First-principles data

r2SCAN, from the Fermi surface gives Mn3GaAs (P4/nmm, No. 129) a ⟨ωp⟩ of 2.20 eV.